Simulation summary

Formula	Symmetry	Case	Functional	Remark	Ti-N bond length (most elongated bond of this type) under a tensile strain of 17.5% [Å]
titanium mononitride (TiN)	Fm-3m	stretched along [111] with all other stress components relaxed to a constant 8 GPa hydrostatic pressure, stress and strain in excess of their hydrostatic values	r2SCAN meta-GGA	past the first instability in r2SCAN	2.184